First-principles data

Compound; Space group; Method; Result
Ba2RhO5; Pnma, orthorhombic; r²SCAN; "NN Rh–O separation 1.86 Å; NN Ba–O separation 2.69 Å"
Sr2Ge3Si; Fmmm; r²SCAN; "interband part of Im ε(ω) at a photon energy of 0.5 eV 58; interband part of Im ε(ω) at a photon energy of 0.75 eV 49; interband part of Im ε(ω) at a photon energy of 1 eV 29; interband part of Im ε(ω) at a photon energy of 1.25 eV 23; interband part of Im ε(ω) at a photon energy of 1.5 eV 17; interband part of Im ε(ω) at a photon energy of 2 eV 11"